Simulation summary

crystal & space group & system & measured & theory & remark & net magnetic moment μ [μ_B/atom] \\
\hline
ilmenite-type MnSnO3 & R-3 & -2.25% biaxial strain in the (0001) plane, other dimensions held & - & LDA & - & 0.00 \\
rhombohedral PtNi6 & R-3m, No. 166 & spins ferromagnetic & - & optB88-vdW & - & 0.58 \\
B1 chromium nitride & - & - & - & WC & not the ground state & 0.89 \\
hexagonal NiTe (nickel(II) telluride) & P63/mmc, No. 194 & on the lattice of TiTe & - & LDA & - & 0.00 \\
orthorhombic MnGa4O7 & Cmcm, No. 63 & - & - & PBE+U & - & 0.42 \\
monoclinic ordered Na0.5Li0.5VSe2 & P2/m, No. 10 & - & - & PBEsol & - & 0.50 \\
cubic LaFeO3 (lanthanum ferrite) & Pm-3m, No. 221 & - & LaFeO3 (orthorhombic perovskite, Pnma): saturation moment per atom = 0.0088 μB (single crystal, in a saturating field, weak ferromagnetic moment of canted antiferromagnet, bulk) & PBEsol & - & 0.57 \\
tetragonal VFe3N & P4/mmm, No. 123 & -0.5% biaxial strain in the (110) plane & - & LDA & - & 0.54 \\
trigonal BeMn2S2Se & P3m1, No. 156 & - & - & r2SCAN & not the ground state & 1.67 \\
monoclinic Na3Cr3GeO8 & P2/m, No. 10 & -2% uniaxial strain along [010] & - & PBEsol & - & 0.20 \\
cubic CuAl2O4 (copper aluminate) & Fd-3m, No. 227 & - & - & r2SCAN+D3(BJ) & - & 0.14 \\
monoclinic Li4Cu2Mn2O7 & C2/m, No. 12 & - & - & PBE+U & - & 0.50 \\
orthorhombic TlFeInO3 & Pnma, No. 62 & - & - & PBE+U & - & 0.00 \\
SrMn2F10 & Pc & - & - & r2SCAN & - & 0.46 \\
orthorhombic Mn2CoNi & Pmmm, No. 47 & +2.25% biaxial strain in the (100) plane & - & PBE & - & 0.32 \\
Co4B3 & C2/c & at 5 GPa & - & PBEsol & - & 0.12 \\